Q: What does DFT-r2SCAN give for the (111) face of LiCu7 (Fm-3m)?
A: The r2SCAN molecular adsorption energy of H2O is -0.68 eV.